Simulation summary

monoclinic Cd6S5Se (space group No. 12) was studied in DFT-r2SCAN, where its minimum optical phonon frequency ω_min at the Γ point (imaginary modes negative) equals 48.64 cm-1.

Within DFT-PBEsol, rhombohedral Be3SeTe3Zn (space group No. 160) is found to have a minimum optical phonon frequency ω_min at the Γ point (imaginary modes negative) of 42.77 cm-1.

Within r2SCAN+D3(BJ), rhombohedral nickel(II) telluride (space group No. 166) (-2% uniaxial strain along [1-100]) is found to have a minimum optical phonon frequency ω_min at the Γ point (imaginary modes negative) of 82.84 cm-1.

Within DFT-PBEsol, trigonal C5Si2TiV2 (space group No. 156) is found to have a minimum optical phonon frequency ω_min at the Γ point (imaginary modes negative) of 66.73 cm-1.